Computed values

- TaNb8 (#139): DFT (r2SCAN) mass density 9.46 g cm⁻³, energy relative to the most stable decomposition products 0 meV/atom, cohesive energy 6.57 eV per atom, electronic density of states at the Fermi level N(EF) 1.38 per eV per atom
- TaZn2Ga (#123): DFT (r2SCAN) mass density 10.67 g cm⁻³, energy relative to the most stable decomposition products -4 meV/atom, cohesive energy 3.62 eV per atom, electronic density of states at the Fermi level N(EF) 0.18 per eV per atom
- herzenbergite (SnS), spin-paired calculation: r²SCAN+rVV10 mass density 5.10 g cm⁻³, cohesive energy 3.79 eV per atom; vs measured: SnS (Pnma): density = 5.27 g/cm³, cohesive energy = 682 kJ/mol (heats of formation)
- In2Te2Se (#166): r²SCAN+rVV10 mass density 6.37 g cm⁻³, energy relative to the most stable decomposition products 75 meV/atom, cohesive energy 3.01 eV per atom, electronic density of states at the Fermi level N(EF) 0.23 per eV per atom
- Ga2SnTe (#122): r²SCAN+rVV10 mass density 5.43 g cm⁻³, energy relative to the most stable decomposition products 41 meV/atom, cohesive energy 3.18 eV per atom
- Cu9Ag (C2/m): DFT (r2SCAN) mass density 9.36 g cm⁻³, energy relative to the most stable decomposition products 48 meV/atom, cohesive energy 3.74 eV per atom, electronic density of states at the Fermi level N(EF) 0.29 per eV per atom
- La2Te2S (#62): r²SCAN+rVV10 mass density 5.91 g cm⁻³, energy relative to the most stable decomposition products 100 meV/atom, cohesive energy 5.32 eV per atom
- cubic RuO4: r²SCAN+rVV10 mass density 3.82 g cm⁻³, energy relative to the most stable decomposition products 88 meV/atom, cohesive energy 4.30 eV per atom; vs measured: RuO4 (orthorhombic): density = 3.29 g/cm³ (294 K)
- Ca2Pt2Si (#15): r²SCAN+rVV10 mass density 8.12 g cm⁻³, energy relative to the most stable decomposition products -21 meV/atom, cohesive energy 5.36 eV per atom, electronic density of states at the Fermi level N(EF) 0.43 per eV per atom
- MgFe(CO3)2 (#148): r²SCAN+rVV10 mass density 3.55 g cm⁻³, energy relative to the most stable decomposition products 8 meV/atom, cohesive energy 5.79 eV per atom; vs measured: MgFe(CO3)2 (pistomesite, R-3c): density = 3.5 g/cm³
- Sc5CN4 (I4/m): DFT (r2SCAN) mass density 4.17 g cm⁻³, energy relative to the most stable decomposition products 100 meV/atom, cohesive energy 6.45 eV per atom, electronic density of states at the Fermi level N(EF) 0.28 per eV per atom
- K16Na16PbO3(TeO3)15 (P3), no spin: DFT (r2SCAN) mass density 3.77 g cm⁻³, cohesive energy 3.69 eV per atom
- CaLaZn4 (#44): r²SCAN+rVV10 mass density 5.75 g cm⁻³, energy relative to the most stable decomposition products 1 meV/atom, cohesive energy 2.54 eV per atom, electronic density of states at the Fermi level N(EF) 0.73 per eV per atom
- AgZnGaSe3 (#122): r²SCAN+rVV10 mass density 5.59 g cm⁻³, energy relative to the most stable decomposition products 15 meV/atom, cohesive energy 3.27 eV per atom
- Sr2V3O9 (#9): DFT (r2SCAN) mass density 4.23 g cm⁻³, energy relative to the most stable decomposition products -3 meV/atom, cohesive energy 6.04 eV per atom
- SrAgAs (#194): DFT (r2SCAN) mass density 6.01 g cm⁻³, energy relative to the most stable decomposition products -62 meV/atom, cohesive energy 3.43 eV per atom
- La23AuAl72 (P-6m2): DFT (r2SCAN) mass density 4.15 g cm⁻³, energy relative to the most stable decomposition products 44 meV/atom, cohesive energy 4.11 eV per atom, electronic density of states at the Fermi level N(EF) 0.33 per eV per atom
- Hf3B4 (#71): DFT (PBEsol) mass density 12.05 g cm⁻³, energy relative to the most stable decomposition products 21 meV/atom, electronic density of states at the Fermi level N(EF) 0.34 per eV per atom
- Y2CuTe (#63): hybrid DFT (HSE06) mass density 5.99 g cm⁻³, energy relative to the most stable decomposition products 35 meV/atom
- Ta24Mo24C24F (#10), spin-paired calculation: DFT (r2SCAN) mass density 12.11 g cm⁻³, cohesive energy 7.36 eV per atom, electronic density of states at the Fermi level N(EF) 0.383 per eV per atom
- ZrNbC (#62): DFT (r2SCAN) mass density 6.96 g cm⁻³, energy relative to the most stable decomposition products 83 meV/atom, cohesive energy 7.19 eV per atom, electronic density of states at the Fermi level N(EF) 0.51 per eV per atom
- Sc10Ga3Sb3 (P-62m): r²SCAN+rVV10 mass density 4.90 g cm⁻³, energy relative to the most stable decomposition products -4 meV/atom, cohesive energy 4.55 eV per atom, electronic density of states at the Fermi level N(EF) 0.57 per eV per atom
- GaZr8Ge7O32 (#82): hybrid DFT (HSE06) mass density 6.03 g cm⁻³, energy relative to the most stable decomposition products 45 meV/atom
- IrWSb4C6O6F26 (#1): r²SCAN+rVV10 mass density 3.95 g cm⁻³, energy relative to the most stable decomposition products 200 meV/atom, cohesive energy 4.50 eV per atom
- Ag2BeSiSe4 (#82): DFT (r2SCAN) mass density 5.29 g cm⁻³, energy relative to the most stable decomposition products 15 meV/atom, cohesive energy 3.52 eV per atom
- LiBaN (#62): DFT (r2SCAN) mass density 4.72 g cm⁻³, energy relative to the most stable decomposition products 25 meV/atom, cohesive energy 3.32 eV per atom
- CuCrTeO6 (#34): r²SCAN+U mass density 6.07 g cm⁻³, energy relative to the most stable decomposition products 47 meV/atom, electronic density of states at the Fermi level N(EF) 0.09 per eV per atom
- Ca2Pt8P (Amm2): DFT (r2SCAN) mass density 14.03 g cm⁻³, energy relative to the most stable decomposition products -28 meV/atom, cohesive energy 5.59 eV per atom, electronic density of states at the Fermi level N(EF) 0.39 per eV per atom
- MnPtAsO6 (#163): r²SCAN+rVV10 mass density 7.70 g cm⁻³, energy relative to the most stable decomposition products 51 meV/atom, cohesive energy 4.62 eV per atom
- CaYO(BO3) (#62): DFT (r2SCAN) mass density 3.77 g cm⁻³, energy relative to the most stable decomposition products -8 meV/atom, cohesive energy 6.76 eV per atom
- ordered CdTe0.25Se0.75 (#121): r²SCAN+rVV10 mass density 5.66 g cm⁻³, energy relative to the most stable decomposition products 8 meV/atom, cohesive energy 2.65 eV per atom
- ZrOsSi (#189): DFT (r2SCAN) mass density 10.76 g cm⁻³, cohesive energy 7.06 eV per atom, electronic density of states at the Fermi level N(EF) 0.444 per eV per atom